rev-vdW-DF2 gives the band of the rock of CH2 bonded to C and N (mixed with the rock of CH3 bonded to C; 3 modes per cell) at the reacting site after the step Si-H* + Hf(NEtMe)4 → Si-Hf(NEtMe)3* + HNEtMe on H-passivated Si(100)-2×1 surface made up of H–Si–Si–H dimers (1.2 nm² surface cell) (remark: not checked against measurements; the product may have lower forms) an IIR per cell (E ⊥ surface) of 0.2 km/mol. rev-vdW-DF2 gives the band of the symmetric Si-C stretch of CH3 bonded to Si (mixed with the Si-N stretch of N bonded to two C and Si; one mode per cell) at the reacting site after the step O-H* + SiMe2(NMe2)2 → O-SiMe2(NMe2)* + HNMe2 on α-cristobalite SiO2(101) with 4.9 single silanols per nm² (1.6 nm² cell) (remark: not checked against measurements; the product may have lower forms; less sure, as it couples to atoms that were held) an IIR per cell (E ⊥ surface) of 1.4 km/mol. DFT-PBEsol gives the band of the antisymmetric Si-N stretch of NH bonded to two Si (one mode per cell) on OH/NH-terminated β-Si3N4(0001) (6.0 OH nm⁻², 6.0 NH nm⁻²) (1.5 nm² surface cell) (remark: not checked against measurements; less sure, as it couples to atoms that were held) an IIR per cell (E ⊥ surface) of 13 km/mol. rev-vdW-DF2 predicts that the band of the symmetric Mo-F stretch of F bonded to Mo (mixed with the bend of OH bonded to two Al; one mode per cell) at the reacting site after the step O-H* + O-MoF5* → (O)2MoF4* + HF (earlier: MoF6 binds at O-H and loses F as HF) on OH-terminated α-Al2O3(0001) with 15.3 bridging OH nm⁻² (1.4 nm² surface cell) (remark: not checked against measurements; the product may have lower forms; less sure, as it couples to atoms that were held) has an IIR per cell (E ⊥ surface) of 41 km/mol. DFT-PBEsol gives the band of the antisymmetric Ge-H stretch of GeH3 bonded to Ge (2 modes per cell) at the reacting site before the step GeH3* → GeH* + H2(g) (at two bonded surface atoms (Ge-GeH3 and Ge-H)) on H-terminated Ge(110) (apart from the reaction site) (1.4 nm² surface cell) (remark: not checked against measurements) an IIR per cell (E ⊥ surface) of 1.7 km/mol. DFT-PBEsol predicts that the band of the O-H stretch of hydrogen-bonded OH bonded to two Hf (one mode per cell) at the reacting site before the step Mo(CO)6 → Mo(CO)5* + CO on hydroxyl-terminated monoclinic HfO2(-111) with 2.3 terminal and 2.3 bridged OH per nm² (1.3 nm² surface cell) (remark: not checked against measurements; rough, from few k-points) has an in-plane IR intensity per cell (x + y) of 2500 km/mol.